{"formula": "CoIn3Sn2Y3", "sg": "P-62m, hexagonal", "xc": "r2SCAN", "Y 4d PDOS at EF (states/eV/Y atom)": 0.46, "Co 3d PDOS at EF (states/eV/Co atom)": 0.30, "In 5s PDOS at EF (states/eV/In atom)": 0.021, "In 5p PDOS at EF (states/eV/In atom)": 0.11, "Sn 5s PDOS at EF (states/eV/Sn atom)": 0.007, "Sn 5p PDOS at EF (states/eV/Sn atom)": 0.098}
{"formula": "LaAu5", "sg": "F-43m", "xc": "r2SCAN", "La 5d PDOS at EF (states/eV/La atom)": 1.06, "La 4f PDOS at EF (states/eV/La atom)": 0.11, "Au 5d PDOS at EF (states/eV/Au atom)": 0.12}
{"formula": "GaN4Ti8", "sg": "I4/m, tetragonal", "xc": "r2SCAN", "Ga 4s PDOS at EF (states/eV/Ga atom)": 0.010, "Ga 4p PDOS at EF (states/eV/Ga atom)": 0.080, "Ti 3d PDOS at EF (states/eV/Ti atom)": 0.74, "N 2p PDOS at EF (states/eV/N atom)": 0.059}
{"formula": "AsSeSm", "sg": "P4/nmm, tetragonal", "xc": "r2SCAN", "Sm 5d PDOS at EF (states/eV/Sm atom)": 0.041, "As 4s PDOS at EF (states/eV/As atom)": 0.020, "As 4p PDOS at EF (states/eV/As atom)": 0.17, "Se 4p PDOS at EF (states/eV/Se atom)": 0.17}
{"formula": "Ti2W", "sg": "P2_1/m, monoclinic", "xc": "r2SCAN", "Ti 3d PDOS at EF (states/eV/Ti atom)": 1.19, "W 5d PDOS at EF (states/eV/W atom)": 0.62}
{"formula": "AlCo5Sc12", "sg": "Immm, orthorhombic", "xc": "r2SCAN", "Sc 3d PDOS at EF (states/eV/Sc atom)": 0.70, "Co 3d PDOS at EF (states/eV/Co atom)": 0.39, "Al 3p PDOS at EF (states/eV/Al atom)": 0.55}
{"formula": "BaBiPt", "sg": "C2/m, monoclinic", "xc": "r2SCAN+rVV10", "Ba 5d PDOS at EF (states/eV/Ba atom)": 0.27, "Pt 5d PDOS at EF (states/eV/Pt atom)": 0.45, "Bi 6s PDOS at EF (states/eV/Bi atom)": 0.019, "Bi 6p PDOS at EF (states/eV/Bi atom)": 0.59}
{"formula": "ordered LaCuSn0.5Ge0.5", "sg": "P-6m2, hexagonal", "xc": "r2SCAN", "Ge 4p PDOS at EF (states/eV/Ge atom)": 0.094}
{"formula": "CoHf4Pd", "sg": "P4/mcc, tetragonal", "xc": "r2SCAN", "Hf 5d PDOS at EF (states/eV/Hf atom)": 0.98, "Co 3d PDOS at EF (states/eV/Co atom)": 0.77, "Pd 4d PDOS at EF (states/eV/Pd atom)": 0.12}
{"formula": "AlGeZr4", "sg": "I422, tetragonal", "xc": "r2SCAN", "Zr 4d PDOS at EF (states/eV/Zr atom)": 0.86, "Al 3p PDOS at EF (states/eV/Al atom)": 0.37, "Ge 4s PDOS at EF (states/eV/Ge atom)": 0.008, "Ge 4p PDOS at EF (states/eV/Ge atom)": 0.14}
{"formula": "Fe3MnPt12", "sg": "P4/mmm, tetragonal", "xc": "r2SCAN", "Mn 3d PDOS at EF (states/eV/Mn atom)": 0.32, "Fe 3d PDOS at EF (states/eV/Fe atom)": 0.40, "Pt 5d PDOS at EF (states/eV/Pt atom)": 0.81}
{"formula": "CuPt4S8", "sg": "R-3m, rhombohedral", "xc": "r2SCAN", "Cu 3d PDOS at EF (states/eV/Cu atom)": 0.12, "Pt 5d PDOS at EF (states/eV/Pt atom)": 0.20, "S 3p PDOS at EF (states/eV/S atom)": 0.13}
{"formula": "Ca4PtAgAu2", "sg": "R-3m", "xc": "r2SCAN", "Ca 3d PDOS at EF (states/eV/Ca atom)": 0.74, "Pt 5d PDOS at EF (states/eV/Pt atom)": 0.13, "Ag 4d PDOS at EF (states/eV/Ag atom)": 0.030, "Au 5d PDOS at EF (states/eV/Au atom)": 0.045}
{"formula": "BiCa2Pd4Sn3", "sg": "P-4m2, tetragonal", "xc": "r2SCAN", "Ca 3d PDOS at EF (states/eV/Ca atom)": 0.35, "Pd 4d PDOS at EF (states/eV/Pd atom)": 0.26, "Sn 5s PDOS at EF (states/eV/Sn atom)": 0.063, "Sn 5p PDOS at EF (states/eV/Sn atom)": 0.62, "Bi 6s PDOS at EF (states/eV/Bi atom)": 0.090, "Bi 6p PDOS at EF (states/eV/Bi atom)": 0.35}
{"formula": "Al4Ca2Sr", "sg": "Immm, orthorhombic", "xc": "r2SCAN", "Sr 4d PDOS at EF (states/eV/Sr atom)": 0.52, "Ca 3d PDOS at EF (states/eV/Ca atom)": 0.40, "Al 3p PDOS at EF (states/eV/Al atom)": 0.46}
{"formula": "La6In5Sb", "sg": "Immm", "xc": "r2SCAN", "La 5d PDOS at EF (states/eV/La atom)": 0.79, "La 4f PDOS at EF (states/eV/La atom)": 0.12, "In 5s PDOS at EF (states/eV/In atom)": 0.047, "In 5p PDOS at EF (states/eV/In atom)": 0.42, "Sb 5s PDOS at EF (states/eV/Sb atom)": 0.054, "Sb 5p PDOS at EF (states/eV/Sb atom)": 0.25}